- isolated slab with 6 metal-atom layers built from bulk ferroelectric Pca21 Hf0.5Zr0.5O2 in the (100) orientation, polar axis c, Hf and Zr in alternate planes, 1×2 cell, bare, doped with 1 Y for Hf and 1 interstitial H per 51 Å² cell, dopants in the outermost cation layer at the face with the lower vacuum level before doping: PBEsol on r²SCAN+rVV10 geometries (remark: the same calculation in r2SCAN+rVV10 missed its lab check; the doped film is only metastable; the doped film is only metastable with the dopants in the middle) E_seg (vs. film center, negative = favorable) -1.525 eV per Y